DFT results

HISS gives O-site vacancy in amorphous quaternary In–Ga–Zn–O, In:Ga:Zn = 2:1:2 (N = 161 atoms, sample 3) (remark: a learned potential made the glass; not checked against measurements) a long-range migration barrier from the deepest site (charge +2) of 1.55 eV.

DD-PBE0 predicts that oxygen vacancy in amorphous Ga–Zn–O (Ga:Zn = 1:1) (N = 162 atoms, sample 5) (remark: a learned potential made the glass; not checked against measurements; the highest saddle's energy is only estimated; a lower path may be missing) has a long-range migration barrier from the deepest site (charge +2) of 1.76 eV.

HSE predicts that O-site vacancy in amorphous quaternary In–Ga–Zn–O, In:Ga:Zn = 5:1:6 (N = 162 atoms, sample 6) (remark: a learned potential made the glass; not checked against measurements) has a long-range migration barrier from the deepest site (charge +2) of 1.00 eV.

HISS predicts that oxygen vacancy in amorphous In–Ga–O (In:Ga = 1:5) (N = 180 atoms, sample 8) (remark: a learned potential made the glass; not checked against measurements) has a long-range migration barrier from the deepest site (charge +2) of 1.60 eV.

HSE predicts that oxygen vacancy in amorphous In–Zn–O (In:Zn = 1:3) (N = 153 atoms, sample 2) (remark: a learned potential made the glass; not checked against measurements) has a long-range migration barrier from the deepest site (charge +2) of 1.54 eV.

HISS gives interstitial H in amorphous In-Ga-Zn oxide (In:Ga:Zn = 2:3:1) (174-atom sample no. 4) (remark: a learned potential made the glass; the activation energy is too high, to judge by measurements) a long-range migration barrier from the deepest site (charge +1) of 1.63 eV.

HISS gives oxygen vacancy in amorphous In–Ga–O (In:Ga = 1:2) (N = 180 atoms, sample 5) (remark: a learned potential made the glass; not checked against measurements; the highest saddle's energy is only estimated) a long-range migration barrier from the deepest site (charge +2) of 1.55 eV.

r²SCAN predicts that H_i in a-In-Ga-Zn-O (In:Ga:Zn = 4:2:3) (N = 168 atoms, sample 6) (remark: a learned potential made the glass; the activation energy is too high, to judge by measurements) has a long-range migration barrier from the deepest site (charge +1) of 1.20 eV.

HSE06 (relaxed in HSE06) gives interstitial H in amorphous In-Ga-Zn oxide (In:Ga:Zn = 3:2:1) (174-atom sample no. 5) (remark: a learned potential made the glass; the activation energy is too high, to judge by measurements) a long-range migration barrier from the deepest site (charge +1) of 1.01 eV.

DD-PBE0 gives interstitial H in amorphous InGaZnO4 (cooled at 270 K/ps) (168-atom sample no. 6) (remark: a learned potential made the glass; the activation energy is too high, to judge by measurements) a long-range migration barrier from the deepest site (charge +1) of 1.40 eV.

HSE06 (relaxed in HSE06) gives O-site vacancy in amorphous quaternary In–Ga–Zn–O, In:Ga:Zn = 10:1:1 (sample average) (remark: a learned potential made the glass; not checked against measurements) a long-range migration barrier from the deepest site (charge +2) of 1.30 eV.

HSE predicts that interstitial H in amorphous In-Ga-Zn oxide (In:Ga:Zn = 3:1:1) (168-atom sample no. 1) (remark: a learned potential made the glass; the activation energy is too high, to judge by measurements) has a long-range migration barrier from the deepest site (charge +1) of 1.30 eV.

HSE predicts that H_i in a-In-Zn-O (In:Zn = 1:2) (N = 156 atoms, sample 4) (remark: a learned potential made the glass; the activation energy is too high, to judge by measurements) has a long-range migration barrier from the deepest site (charge +1) of 1.20 eV.

HSE predicts that H_i in a-In-Zn-O (In:Zn = 1:1) (N = 162 atoms, sample 2) (remark: a learned potential made the glass; the activation energy is too high, to judge by measurements) has a long-range migration barrier from the deepest site (charge +1) of 1.22 eV.

r²SCAN predicts that H_i in a-In-Ga-Zn-O (In:Ga:Zn = 2:2:1) (N = 168 atoms, sample 8) (remark: a learned potential made the glass; the activation energy is too high, to judge by measurements) has a long-range migration barrier from the deepest site (charge +1) of 1.29 eV.

HSE gives an O vacancy in amorphous In-Ga oxide (In:Ga = 3:1) (180-atom sample no. 2) (remark: a learned potential made the glass; not checked against measurements) a long-range migration barrier from the deepest site (charge +2) of 1.75 eV.